## reaction Mo((CH3)3CN)2(C2H5)Cl* + H* → Mo((CH3)3CN)2Cl* + C2H6* on Mo(110)
harmonic transition-state theory on rev-vdW-DF2 results
remark: this method missed its lab check on barriers; the barrier may be far too high, as the path may not begin at the reactant's lowest pose
log10 k_b (s⁻¹ per site, unit coverages) at 300 °C: 4.1

## dissociation of adsorbed cyclo[CH(CH2CH3)CH2CH2CH2CH2] into cyclo[C(CH2CH3)CH2CH2CH2CH2]* and H* on Ru(0001)
harmonic transition-state theory on RPBE//rev-vdW-DF2 results
log10 k_b (s⁻¹ per site, unit coverages) at 300 °C: 7.1
log10 of the reactive sticking coefficient at 300 °C: -19.3

## loss of one Br atom from adsorbed MoO2Br to the surface, forming MoO2* and Br*, on Si-terminated MoSi2(112) in the tetragonal phase
harmonic transition-state theory on rev-vdW-DF2 results
remark: this method missed its lab check on barriers
log10 k_b (s⁻¹ per site, unit coverages) at 300 °C: 8.9